First-principles data

SnRuSc2(110) slab (P4/mmm), 4.5 Å thin film | DFT-PBEsol | WF 3.80 eV